DFT results

r2SCAN meta-GGA gives MgAu6In (I4/mmm) an imaginary part of the interband dielectric function at 3 eV of 8.0 and an imaginary part of the interband dielectric function at 5 eV of 4.4.
r²SCAN+U gives Ag4NiF7 (P-1) a B_0 of 58 GPa.
r2SCAN meta-GGA gives Y2NiAuAl4 (Amm2) an imaginary part of the interband dielectric function at 0.5 eV of 11, an imaginary part of the interband dielectric function at 0.75 eV of 14, an imaginary part of the interband dielectric function at 1 eV of 17, an imaginary part of the interband dielectric function at 1.25 eV of 25, an imaginary part of the interband dielectric function at 1.5 eV of 36 and an imaginary part of the interband dielectric function at 2 eV of 25.
r²SCAN+rVV10 predicts that C8H16N2O4 (P21) has a N 2p orbital occupancy per atom of 3.8 and a mean energy of the filled nitrogen 2p states measured from the valence band edge of -6.04 eV.